Computed values

| Formula | System | Theory | Remark | Result |
|---|---|---|---|---|
| aqueous-phase H3O⁺-promoted hydrolysis of the Si–O linkage in Si(OH)3-OH | associative pathway, 3 additional explicit waters, etchant concentration 1 mol/L | ωB97M-V/C-PCM//B3LYP-D4 | this method missed its lab check; the change with temperature is unreliable; probably too high, as the hydronium must stay beside the bond | log10 of the reaction rate per bond in 1/s from the Eyring equation at 80 °C with 1 M etchant 1.7; log10 of the reaction rate per bond in 1/s from the Eyring equation at 160 °C with 1 M etchant 2.0 |
| the aqueous oxidation of the Si-H bond of SiH3-H by H2O2 | 3 further explicit waters, etchant at 1 mol/L, one-step oxidation | PBE0-D3(BJ)/SMD//B3LYP-D4 | this method missed its lab check; the change with temperature is unreliable | log10 of the reaction rate per bond in 1/s from the Eyring equation at 80 °C with 1 M etchant -7.2 |
| the aqueous cleavage of the Si-N bond of Si(OH)3-NH2 (a cluster model of silicon nitride) by F⁻ | 1 further explicit water, etchant at 1 mol/L, associative path | DLPNO-CCSD(T)/CBS//B3LYP-D4 plus ωB97M-V/SMD solvation | this method missed its lab check; the change with temperature is unreliable; with so few waters the separated reactants lie too high, so the etchant seems too reactive; ωB97M-V's Si-N barriers are far below those from measured etch rates | log10 of the reaction rate per bond in 1/s from the Eyring equation at 80 °C with 1 M etchant 9.3 |
| Al-O bond breaking by acid hydrolysis (H3O⁺, aqueous) in the AlF2(H2O)-OAl(OH)2(H2O) cluster model of Al2O3 | with 3 extra water molecules treated explicitly, 1 mol L⁻¹ etchant, via hydrolysis | PBE0-D3(BJ)/SMD//B3LYP-D4 | this method missed its lab check; the change with temperature is unreliable; the metal has fewer neighbors than in many solids, so may react far more easily than its film; the metal may hold too few waters; ωB97M-V's barriers on metals are below measured ones; forms with a further bridge, which can be much lower, were left out | log10 of the reaction rate per bond in 1/s from the Eyring equation at 80 °C with 1 M etchant 5.3; log10 of the reaction rate per bond in 1/s from the Eyring equation at 160 °C with 1 M etchant 6.5 |
| Si–O bond-breaking step in the wet etching of SiO2 (modeled by the Si(OSiH3)(OH)2-OSiH3 cluster) by aqueous HO2⁻ with retention of the etchant's O–O bond | associative pathway, 3 additional explicit waters, etchant concentration 1 mol/L | PBE0-D3(BJ)/SMD//B3LYP-D4 | this method missed its lab check; the change with temperature is unreliable | log10 of the reaction rate per bond in 1/s from the Eyring equation at 80 °C with 1 M etchant 1.6 |
| the aqueous cleavage of the Mo-O bond of MoO2(OH)-OMoO2OH (a cluster model of MoO3) by OH⁻ | 3 further explicit waters, etchant at 1 mol/L, hydrolysis | LC-ωPBE-D3(BJ)/SMD//B3LYP-D4 | this method missed its lab check; the change with temperature is unreliable; the metal has fewer neighbors than in many solids, so may react far more easily than its film; the metal may hold too few waters; ωB97M-V's barriers on metals are below measured ones; forms with a further bridge, which can be much lower, were left out | log10 of the reaction rate per bond in 1/s from the Eyring equation at 80 °C with 1 M etchant 9.1 |
| aqueous cleavage of the As-O bond of As(OH)2-OAs(OH)2 (a cluster model of the native oxide of a III-V compound of As) by OH⁻ | associative pathway, 3 additional explicit waters, etchant concentration 1 mol/L | PBE0-D3(BJ)/SMD//B3LYP-D4 | this method missed its lab check; the change with temperature is unreliable | log10 of the reaction rate per bond in 1/s from the Eyring equation at 80 °C with 1 M etchant 3.9 |
| aqueous cleavage of the B-N bond of B(OH)2-NHBH2 (a cluster model of boron nitride) by OH⁻ | associative pathway, 3 additional explicit waters, etchant concentration 1 mol/L | PBE0-D3(BJ)/SMD//B3LYP-D4 | this method missed its lab check; the change with temperature is unreliable | log10 of the reaction rate per bond in 1/s from the Eyring equation at 80 °C with 1 M etchant 0.4 |
| the aqueous cleavage of the Si-N bond of Si(NH2)3-NHSi(NH2)3 (a cluster model of silicon nitride) by F⁻ | 3 further explicit waters, etchant at 1 mol/L, associative path | PBE0-D3(BJ)/SMD//B3LYP-D4 | this method missed its lab check; the change with temperature is unreliable; ωB97M-V's Si-N barriers are far below those from measured etch rates | log10 of the reaction rate per bond in 1/s from the Eyring equation at 80 °C with 1 M etchant 0.4 |
| the aqueous cleavage of the In-O bond of In(OH)2(H2O)-OGa(OH)2(H2O) (a cluster model of an oxide of In, Ga, Zn or Sn, such as IGZO or ITO) by H2O2 (keeping its O-O bond) | 3 further explicit waters, etchant at 1 mol/L, a path on which the metal first binds the new group | LC-ωPBE-D3(BJ)/SMD//B3LYP-D4 | this method missed its lab check; the change with temperature is unreliable; the metal has fewer neighbors than in many solids, so may react far more easily than its film; the metal may hold too few waters; ωB97M-V's barriers on metals are below measured ones; forms with a further bridge, which can be much lower, were left out | log10 of the reaction rate per bond in 1/s from the Eyring equation at 80 °C with 1 M etchant 6.7 |
| Si-Si bond cleavage in SiH2(OH)-SiH3 (a cluster model of silicon) by HF in aqueous solution | associative pathway, 3 additional explicit waters, etchant concentration 1 mol/L | DLPNO-CCSD(T)/CBS//B3LYP-D4 plus ωB97M-V/SMD solvation | this method missed its lab check; the change with temperature is unreliable | log10 of the reaction rate per bond in 1/s from the Eyring equation at 80 °C with 1 M etchant -2.5 |
| aqueous oxidation of the Si-Si bond of SiH3-SiH3 (a cluster model of silicon) by H2O2 with HCl | +3 explicit H2O, [preassociated etchant] = 1 M, one-step oxidation | LC-ωPBE-D3(BJ)/SMD//B3LYP-D4 | this method missed its lab check; the change with temperature is unreliable | common logarithm of the transition-state theory (TST) rate per bond per second with 1 molar pre-associated etchant at 80 °C -12.7 |